monoclinic HfO2 (P21/c), Al on Hf's site next to a vacancy of O, on the O site with 4 Hf neighbours at a mean 2.20 Å, net spin 0 μB at charge -1 and 1 μB at charge -2 | DD-r2SCAN (remark: the pair isn't bound at some charges; such values missed their lab check) | vertical optical ionization energy, electron to the conduction band, initial charge state -2 1.40 eV
anatase cell of 16 TiO2 units with 1 of its titanium atoms replaced by carbon, zero-stress equilibrium geometry, P1 symmetry | DFT-PBEsol (remark: not checked against measurements) | minimum Γ-point optical phonon wavenumber (48-atom cell, without LO/TO splitting) 63 cm⁻¹ | highest Γ-point optical phonon frequency (48-atom cell, without LO-TO splitting) 1532 cm⁻¹
interstitial H in amorphous In-Ga-Sn oxide (In:Ga:Sn = 4:1:1), 155-atom sample no. 5, Fermi level at the conduction band minimum, against ½H2 | DFT-r2SCAN (remark: a learned potential made the glass; not checked against measurements; the trap may ionise in a larger cell; includes a lasting rearrangement of the glass) | minimum formation energy across sites in the -1 charge state (O–H configuration with two electrons trapped nearby) 0.78 eV
Si(100)-(2×1), with one H on each dimer atom, etch step (*Si)2(*SiH)Si• + CCl4(g) → (*Si)2(*SiH)SiCl + CCl3(g) (the dangling bond taking Cl from CCl4), 1.18 nm² cell | HSE06-D3(BJ)//r2SCAN+rVV10 (remark: not checked against measurements) | adsorption energy of the pre-reaction complex (negative if exothermic) -0.46 eV | ΣE(isolated products) − ΣE(isolated reactants) -1.41 eV | reaction energy from separated reactants to adsorbed products -1.67 eV | desorption energy of the gas-phase product 0.26 eV
amorphous indium gallium zinc oxide with an atomic ratio of In:Ga:Zn = 1:4:1, O atom (bonded to 2 Ga and 1 Zn; 3.65 Å from the defect) at interstitial H (charge -1; as a hydroxyl; nearest metals Zn at 2.7 Å, In at 2.7 Å, In at 3.1 Å, Zn at 3.2 Å and Ga at 3.3 Å) | LAK on r2SCAN geometries (remark: such values missed their lab check; a learned potential made the glass; metals trap two of the electrons, and in HSE06 such forms are almost never as stable as charge +1) | ¹⁷O NMR quadrupolar coupling parameter C_Q 4.49 MHz
MgF2(110), ligand transfer F* + SiCl4 → Cl* + SiFCl3, which hands Cl to a top Mg atom (originally bonded to 5 F), 1.58 nm² cell | ωB97M-V//r2SCAN+rVV10 (remark: not checked against measurements) | energy of the most strongly bound state found relative to the separated reactants -1.11 eV
(0001) LaF3, ligand transfer F* + AlCl(CH3)2 → CH3* + AlFCl(CH3), which hands CH3 to a top La atom (originally bonded to 9 F; already with 2 CH3 in place of as many F), surface unit cell of 1.33 nm² | RPBE//r2SCAN+rVV10 (remark: r2SCAN+rVV10 missed its lab check on barriers; a higher saddle may lie on the way; the ligand ends on another atom) | maximum energy climb along the path through desorption, from any state to a later one 2.17 eV
BH3(ads) → BH2(ads) + H(ads) on Mo(321) at a Cl precoverage of 7.2 nm⁻², 1.11 nm² surface supercell | rev-vdW-DF2 (remark: not checked against measurements; the layer rearranges into a higher form than its reference, and a lower one may exist) | ΔE_rxn (species adsorbed separately) -0.52 eV
the reaction Ir(C2H4)2(acac)(g) → Ir(s) + 2 CH2CO(g) + 2 C2H4(g) + 1/2 C2H2(g) + H2(g), acac: acetylacetonate | r2SCAN+rVV10//rev-vdW-DF2 (remark: this method missed its lab check, putting depositions too far uphill) | electronic reaction energy ΔE_r 4.64 eV | Gibbs reaction energy at 200 °C, all gases at 1 bar each 0.67 eV | Gibbs reaction energy at 300 °C, all gases at 1 bar each -0.04 eV | Gibbs reaction energy at 400 °C, all gases at 1 bar each -0.74 eV
the aqueous cleavage of the Y-O bond of YCl2(H2O)-OY(OH)2(H2O) (a cluster model of Y2O3) by F⁻, 3 further explicit waters, etchant at 1 mol/L, a path on which the metal first binds the new group | ωB97M-V/SMD//B3LYP-D4 (remark: this method missed its lab check; the metal has fewer neighbors than in many solids, so may react far more easily than its film; the metal may hold too few waters; ωB97M-V's barriers on metals are below measured ones; forms with a further bridge, which can be much lower, were left out) | gas-phase electronic component of the free-energy barrier at 25 °C 8.5 kJ mol⁻¹ | solvation part of ΔG_act (continuum model, T = 25 °C) 42.9 kJ mol⁻¹ | zero-point energy contribution to the Gibbs free energy of activation at 25 °C -0.8 kJ mol⁻¹ | thermal enthalpy contribution to ΔG‡ at 25 °C -4.7 kJ mol⁻¹ | entropic contribution (−TΔS‡) to the Gibbs free energy of activation at 25 °C 8.1 kJ mol⁻¹
hexagonal La2O3, vacant O site adjacent to Sr replacing La, most stable geometry for each charge state | DFT-r2SCAN (remark: not checked against measurements) | charge-state +1 relaxation volume, Fermi level pinned to the valence band edge 1.2 Å³ | relaxation volume in charge state +1 with the Fermi level at the conduction band minimum 1.5 Å³ | slope of defect formation energy vs. (001) biaxial tensile strain, charge state +1, Fermi level at VBM 18 meV/% | ∂E_form/∂ε for [100] uniaxial loading with free lateral relaxation, tensile strain positive, charge +1, Fermi energy at the VBM 3 meV/%
zincblende GaP, Te replacing P adjacent to Si replacing Ga, charge +1, spin 1/2, about C3v symmetry, nucleus: P with 1 Si at 2.24 Å and 3 Ga at 2.37 to 2.39 Å, 2.24 Å from the atom with the most spin, mean of 3 alike | DFT-HSE06 (remark: this charge is never the stable one) | atomic spin population (Voronoi partitioning) 0.044 electrons | PAW-sphere s spin population of the atom 0.009 electrons | PAW-sphere p spin population of the atom 0.006 electrons | atomic d spin population ρ_d (PAW sphere) 0.007 electrons
bare W(110) surface, band of the symmetric W-N stretch of N bonded to two C and two W (mixed with the motion of the slab's own bonds; one mode per cell) at the reacting site after the step SiMe3(NMe2) → SiMe3* + NMe2*, 1.1 nm² supercell | r2SCAN+rVV10 (remark: not checked against measurements; the product may have lower forms) | per-cell infrared absorption intensity for light polarized normal to the surface 1.1 km/mol
bare Rh(111), surface Rh atom (bonded to 9 Rh, and to C of the adsorbate; level with the adsorbate-free surface's top heavy atom; one of 3 alike) beside the adsorbed product of the step Pt(MeCp)Me3 → Pt(MeCp)Me2* + Me*, coverage 1.01 per nm² | r2SCAN ΔSCF on r2SCAN+rVV10 geometries (remark: its lab check passed, but had no case like this; the product may have lower forms) | binding energy of the Rh 3d5/2 photoemission line (zero at the Fermi level, calibrated using one measured line) 307.04 eV | Rh 3d5/2 binding energy shift relative to the substrate peak -0.18 eV | initial-state term of ΔE_B(Rh 3d5/2) relative to the substrate line -0.28 eV | final-state contribution to the Rh 3d5/2 core-level shift relative to the substrate peak 0.10 eV
gaseous Mo(acac)3, name: tris(acetylacetonato)molybdenum | binary-encounter-Bethe (BEB) theory on Hartree-Fock orbitals with an ωB97M-V threshold (remark: not checked against measurements) | total electron-impact ionization cross section at 50 eV 42.6 Å² | total electron-impact ionization cross section at 70 eV 46.4 Å² | total electron-impact ionization cross section at 100 eV 46.2 Å² | total electron-impact ionization cross section at 200 eV 38.0 Å² | total electron-impact ionization cross section at 500 eV 22.9 Å² | total electron-impact ionization cross section at 1000 eV 14.0 Å²
pristine Cu(100), F atom (bonded to 2 Cu of the surface; one of 2 alike) of reacted XeF2 (split into Xe (on Cu) and 2 × F (on Cu)), surface coverage 0.99 nm⁻² | RPBE ΔSCF on r2SCAN+rVV10 geometries (remark: not checked against measurements; other products may be lower) | ΔBE(F 1s) vs. F bonded to Xe in XeF2(g) (adsorbate-free surface work function Φ added) -4.04 eV
solid Ga(iPr-guan)2Cl, molecular solid, P21/c, 4 f.u. per primitive cell, assumed isostructural with the aluminum analogue | PBE0-D4//rev-vdW-DF2 (remark: the same calculation in rev-vdW-DF2 missed its lab check on differences between like compounds) | E_sub (no ZPE or thermal corrections) 120.3 kJ mol⁻¹ | Δ_subH at 298 K (approximated by static Δ_subE − 2RT) 115.4 kJ mol⁻¹ | D4 contribution to ΔE_sub (static) 132.7 kJ mol⁻¹
a-In-Zn-O (cation ratio In:Zn = 1:2), O atom (bonded to 2 In and 2 Zn; 3.01 Å from the defect) at an O vacancy holding one H (charge +1; as H on metal; the missing O was bonded to 3 Zn; nearest metals Zn at 1.7 Å, Zn at 1.8 Å, Zn at 2.7 Å, Zn at 2.9 Å and Zn at 3.2 Å) | DFT-r2SCAN (remark: such values missed their lab check; a learned potential made the glass) | ¹⁷O NMR quadrupolar coupling parameter C_Q 2.38 MHz | asymmetry η_Q of the quadrupole coupling tensor 0.56
amorphous In-Ga-Zn oxide (In:Ga:Zn = 2:3:1), In atom (with a share of the trapped electrons; neighbours O at 2.12, 2.19, 2.24 and 2.45 Å; nearest metal Zn at 2.67 Å; 4.18 Å from the defect) at interstitial H (charge -1; as a hydroxyl; nearest metals Ga at 2.3 Å, In at 2.8 Å, In at 2.8 Å, In at 2.9 Å and Ga at 2.9 Å) | DFT-r2SCAN (remark: not checked against measurements; a learned potential made the glass; metals trap two of the electrons, and in HSE06 such forms are almost never as stable as charge +1; includes a lasting rearrangement of the glass; without the cell's charged background, about 0.2 eV higher per unit of positive charge; with the core hole its sign may differ) | initial-state contribution to the In 1s binding energy shift from the average over In atoms in the defect-free film 0.51 eV | initial-state contribution to the In 1s binding energy shift, referenced to the same atom with no defect present 0.21 eV
a-In-Ga-O (cation ratio In:Ga = 1:1), O atom (neighbours Ga at 1.85 Å (which has 4 O), In at 2.15 Å (5 O), In at 2.22 Å (6 O), In at 2.23 Å (5 O); 1.47 Å from the defect) at an O vacancy (charge +2; the missing O was bonded to 3 In and 1 Ga; nearest metals In at 2.0 Å, In at 2.1 Å, Ga at 2.3 Å, In at 2.5 Å and Ga at 3.3 Å) | r2SCAN with half a core hole (remark: such values missed their lab check; a learned potential made the glass) | chemical shift of the O K absorption edge onset vs. the same atom with the defect absent 0.02 eV | E_centroid(with defect) − E_centroid(without defect) for the same atom's O K-edge absorption 0.22 eV
InMe3 adsorbed on bare Ge(111), with adatoms and rest atoms (2×2), coverage 0.60 per nm², reacted: split into InC2H6 (on Ge) and CH3 (on Ge), 1 In-C bond opened | rev-vdW-DF2//r2SCAN+rVV10 (remark: the same calculation in r2SCAN+rVV10 missed its lab check; other products may be lower) | reactive chemisorption energy, gas-phase reference (negative = exothermic) -1.70 eV
bare MgO(100), ordered monolayer of the amine C18H39N (R-NH2 → RNH2*, R = octadecyl), 3.25 molecules per nm², 2 per cell | r2SCAN+rVV10 on rev-vdW-DF2 geometries (remark: this kind of calculation missed its lab check; such changes were mostly too negative) | change in work function after coating, taken as the vacuum-level step with band bending neglected -1.27 eV
rutile SnO2 (P42/mnm, #136), Ca replacing Sn, total spin moment of 2 μB in the +2 charge state and 3 μB in the +1 charge state, with a metastable structure in the +2 charge state | HISS (remark: may be a broken-symmetry spin state; the spin is unsure; this method missed its lab check) | double donor level (+1/+2) above E_v 0.60 eV | double donor level (+1/+2) below E_c 3.45 eV
H-decorated N_C near the interface of SiO2 on 4H-SiC(11-20), Δz = 2.4 Å into 4H-SiC from interface 1 | DFT-HSE06 (remark: one site in one model; involves a charge that breaks a bond of the interface's own; the passivant doesn't stay bonded at the defect; not checked against measurements) | energy released on binding a free H atom, with the defect in charge state 0 both before and after 3.12 eV | binding energy with respect to free atomic hydrogen for a Fermi level at the 4H-SiC conduction-band edge (positive means favourable) 1.97 eV
supported Pt_4 cluster on NH2- and NH-covered β-Si3N4(10-10) (4.5 and 4.5 per nm², respectively), most stable cluster geometry obtained, surface reaction not included | DFT-PBEsol (remark: the same calculation in r2SCAN+rVV10 missed its lab check; rests on an intact structure that is metastable against reacting with the surface) | E/atom above the bulk metal 1.96 eV | E_frag (2 + 2 atoms, fragments adsorbed) 3.49 eV
barium-doped HfO2 in the polar Pca2_1 phase, Ba on 6.25% of cation sites with compensating V_O on 3.12% of O sites, (001) film, biaxial strain ε = -2%, one quasi-random cation arrangement in a Hf30Ba2O62 cell | DFT (LDA) (remark: not checked against measurements) | lattice constant a 5.121 Å | b 4.873 Å | c 5.126 Å
MoC (P-6m2, #187), In replacing Mo | optB86b-vdW on r2SCAN geometries (remark: not checked against measurements) | dissolution energy of In with elemental bulk In and Mo as reference states 5.23 eV
α-Bi2Se3, C interstitial defect | DD-RSH-CAM (remark: a lower state may be missing; spin-orbit coupling matters here, and is left out; this method missed its lab check) | transition level (+3/+4) above E_v 0.45 eV | transition level (+3/+4) below E_c 0.30 eV | transition level (0/+3) above E_v 0.54 eV | transition level (0/+3) below E_c 0.21 eV
reaction of GeH2(SiH3)–SiH3 (model compound for SiGe) with HF and the H3O⁺ ion that cleaves the Ge–Si linkage in water, cluster + 3 explicit waters, 1 mol dm⁻³ etchant as a preassociated complex, dissociative | ωB97M-V/C-PCM//B3LYP-D4 (remark: this method missed its lab check) | reactant-complex free energy at 25 °C, referenced to the free reactants 42.0 kJ mol⁻¹ | Gibbs energy of the first transition state relative to the separated reactants (Ge-Si breaks and 2 H transfers, 25 °C) 190.4 kJ/mol | G_INT − ΣG(isolated reactants) at 25 °C for the bond-broken intermediate with the vacated site unoccupied 136.5 kJ mol⁻¹ | relative free energy of the product complex (PC) at 25 °C, with the sum of the isolated reactants set to zero 18.0 kJ mol⁻¹
an O dangling bond (backed by one Al) with added H near the interface of amorphous Al2O3 on monolayer MoS2, 0.3 Å into the amorphous Al2O3 from interface 2 | r2SCAN+rVV10 (remark: one site in one model; includes a wider rearrangement of the stack; a lower structure may be missing; not checked against measurements) | E_b (>0 bound, free H atom reference) at midgap E_F in ML MoS2 4.34 eV
Ta2NiSe7 (C2/m, #12), at the r2SCAN equilibrium geometry, lattice constants ordered b < a < c | PBEsol + Boltzmann transport with a constant relaxation time (remark: the same calculation in r2SCAN missed its lab check on Hall coefficients for a constant mean free path; without dispersion, so weakly bound layers or chains may lie too far apart; so anisotropic that a polycrystal's value can lie far from the mean) | 295 K ordinary Hall coeff. (low field, avg. over directions, − for electrons, + for holes) 29.4 ×10⁻¹⁰ m³/C
the reaction Ru(dmbd)(CO)3* + O* → Ru(CO)3* + CH3C(CH2)C(CH3)CH2O* on Ru(10-15) precovered with 5.9 O per nm², 1.69 nm² cell, dmbd: 2,3-dimethylbutadiene | optB88-vdW//rev-vdW-DF2 (remark: the same calculation in rev-vdW-DF2 missed its lab check on clean surfaces' barriers; the layer rearranges into a higher form than its reference, and a lower one may exist; the search may have missed a lower arrangement of the layer; the clean surface was searched harder than the layer; only an estimate, as no saddle converged; it binds differently on the clean surface; the clean surface's cell may differ in width) | ΔΔE_TS (covered − clean, each vs. gas phase) 2.34 eV